Simulation summary

HfTi4Mn (space group C2/m), -2.4% biaxial strain in the (001) plane by DFT (r2SCAN) -> density of states within about 0.2 eV of the Fermi level 0.740 states/eV per atom, energy relative to the unstrained cell 16.34 meV/atom, mean in-plane stress, positive in tension -6.747 GPa
NiPdGe (space group P4/nmm), +1.5% equibiaxial strain in (110) by DFT (PBEsol) -> volume 13.5 Å³/atom